First-principles data

MgAg3ZnGa (P21/m) was studied in r2SCAN meta-GGA, where its partial DOS of Ag 4d states at EF per eV and Ag atom equals 0.036, its partial DOS of Zn 3d states at EF per eV and Zn atom equals 0.006, its partial DOS of Ga 4s states at EF per eV and Ga atom equals 0.087 and its partial DOS of Ga 4p states at EF per eV and Ga atom equals 0.30. Within r2SCAN meta-GGA, Ti4Pd4Zn (I4/mmm) is found to have a partial DOS of Ti 3d states at EF per eV and Ti atom of 1.19, a partial DOS of Pd 4d states at EF per eV and Pd atom of 0.28 and a partial DOS of Zn 3d states at EF per eV and Zn atom of 0.016. Mg3In4Al (I4/mmm) was studied in r2SCAN meta-GGA, where its partial DOS of In 5s states at EF per eV and In atom equals 0.11, its partial DOS of In 5p states at EF per eV and In atom equals 0.38 and its partial DOS of Al 3p states at EF per eV and Al atom equals 0.24. TiFeAl (#63) was studied in r2SCAN meta-GGA, where its partial DOS of Ti 3d states at EF per eV and Ti atom equals 0.72, its partial DOS of Fe 3d states at EF per eV and Fe atom equals 0.71 and its partial DOS of Al 3p states at EF per eV and Al atom equals 0.25. Within r2SCAN meta-GGA, Ti6NiC4 (#63) is found to have a partial DOS of Ti 3d states at EF per eV and Ti atom of 0.41, a partial DOS of Ni 3d states at EF per eV and Ni atom of 0.34 and a partial DOS of C 2p states at EF per eV and C atom of 0.061. YRu2SiP (I4mm) was studied in r2SCAN meta-GGA, where its partial DOS of Y 4d states at EF per eV and Y atom equals 0.41, its partial DOS of Ru 4d states at EF per eV and Ru atom equals 0.34, its partial DOS of Si 3p states at EF per eV and Si atom equals 0.11 and its partial DOS of P 3p states at EF per eV and P atom equals 0.11. MgZr2Cu2 (#127) was studied in r2SCAN meta-GGA, where its partial DOS of Zr 4d states at EF per eV and Zr atom equals 1.24 and its partial DOS of Cu 3d states at EF per eV and Cu atom equals 0.15. Within r2SCAN meta-GGA, ordered Ba0.5Sr0.5RuGe (#99) is found to have a partial DOS of Ba 5d states at EF per eV and Ba atom of 0.55, a partial DOS of Sr 4d states at EF per eV and Sr atom of 0.23, a partial DOS of Ru 4d states at EF per eV and Ru atom of 0.40, a partial DOS of Ge 4s states at EF per eV and Ge atom of 0.015 and a partial DOS of Ge 4p states at EF per eV and Ge atom of 0.19.